Simulation summary

AM05 run on TiHfCN in R3m, #160, +3% strain along [0001], no Poisson relaxation finished: D(E) averaged from about 0.2 eV below to about 0.2 eV above E_F = 0.311 states/eV per atom, mean magnitude of the group velocity on the Fermi surface = 6.504 10⁵ m/s
r²SCAN run on ordered Hf0.5Zr0.5 in P-6m2, #187, under biaxial strain of +3% in the (0001) plane, other dimensions fixed finished: D(E) averaged from about 0.2 eV below to about 0.2 eV above E_F = 0.765 states/eV per atom, E(ε) − E(0) = 29.25 meV atom⁻¹, average of the two in-plane principal stresses (tension taken as positive) = 6.536 GPa
LAK run on HfNb2VC4 in R3m, #160 finished: D(E) averaged from about 0.2 eV below to about 0.2 eV above E_F = 0.385 states/eV per atom
r²SCAN run on Cd4SnS3Te2 in I4mm, #107, P = 1.5 GPa finished: D(E) averaged from about 0.2 eV below to about 0.2 eV above E_F = 0.142 states/eV per atom